Calculated properties

rev-vdW-DF2 on r2SCAN+rVV10 geometries run on a-Si:H with 10 at.% H (H12Si108 model), reaction Si-H + NH3 → Si-NH2 + H2 of one molecule with one Si-H bond, at a 1.5 Å bond chosen as representative, where the Si under attack has one H neighbor at 1.50 Å and three Si at 2.30, 2.32 and 2.32 Å, and the leaving H is bound to 1 Si (remark: barely checked against measurements; a learned potential made the glass; some cells of the glass have a lower form; probably about 0.2 eV too low, to judge by coupled cluster on molecules; the highest of 2 saddles) finished: transition-state energy relative to the gas-phase molecule and pristine glass = 0.97 eV
rev-vdW-DF2 on r2SCAN+rVV10 geometries run on hydrogenated amorphous silicon carbon nitride (SiCN:H) with 21 at.% H (model composition Si46N32C26H28), reaction Si-C + H2 → Si-H + H-C of one molecule with one Si-C bond, a single typical 1.9 Å bond between the attacked Si (bound to 3 N, 1 C) and the leaving C (bound to 1 H, 3 Si, angles to the bond 87°, 123°, 136°) (remark: barely checked against measurements; the glass is a bond-switching model; other bonds change too; this glass's gap and easiest reactions may be those of defects; probably about 0.2 eV too low, to judge by coupled cluster on molecules) finished: transition-state energy relative to the gas-phase molecule and pristine glass = 2.94 eV, E_act with respect to the molecule's most favorable state next to the bond = 2.77 eV